First-principles data

cluster of 3 In atoms on the bare RuAl(110) surface, lowest flat-lying form | DFT-PBEsol | minimum In-In interatomic distance in the cluster: 3.12 Å | shortest distance to a surface Ru atom: 2.62 Å | cluster charge by Bader (QTAIM) partitioning: 0.71 e | Hirshfeld net spin population N↑ − N↓ of the cluster: 0.0 μB | E_adh, frozen free-cluster reference (positive = bound): 7.71 eV
a 2-atom In cluster on bare rutile TiO2(110), lowest flat-lying form | r2SCAN+rVV10 (remark: depends on the slab's thickness) | minimum In-In interatomic distance in the cluster: 3.86 Å | shortest distance to a surface O atom: 2.31 Å | cluster charge by Bader (QTAIM) partitioning: 1.55 e | Hirshfeld net spin population N↑ − N↓ of the cluster: 0.0 μB | E_adh, frozen free-cluster reference (positive = bound): 4.10 eV
a 4-atom In cluster on bare β-Si3N4(0001), lowest heaped or upright form | r2SCAN+rVV10 (remark: the surface is metastable, as it has a lower form) | minimum In-In interatomic distance in the cluster: 2.92 Å | shortest distance to a surface N atom: 2.18 Å | cluster charge by Bader (QTAIM) partitioning: 1.88 e | Hirshfeld net spin population N↑ − N↓ of the cluster: 0.0 μB | E_adh, frozen free-cluster reference (positive = bound): 7.77 eV
cluster of 2 In atoms on the bare InP(110) surface, lowest flat-lying form | r2SCAN+rVV10 (remark: the flat form isn't level) | minimum In-In interatomic distance in the cluster: 3.05 Å | shortest distance to a surface P atom: 2.69 Å | cluster charge by Bader (QTAIM) partitioning: 0.68 e | Hirshfeld net spin population N↑ − N↓ of the cluster: 0.0 μB | E_adh, frozen free-cluster reference (positive = bound): 3.04 eV
In 4-atom cluster supported on TiN(111) with a complete F layer occupying the next layer of N sites, lowest heaped or upright form | r2SCAN+rVV10 (remark: an idealized termination) | minimum In-In interatomic distance in the cluster: 2.75 Å | shortest distance to a surface F atom: 2.61 Å | cluster charge by Bader (QTAIM) partitioning: 0.53 e | Hirshfeld net spin population N↑ − N↓ of the cluster: 0.5 μB | E_adh, frozen free-cluster reference (positive = bound): 0.73 eV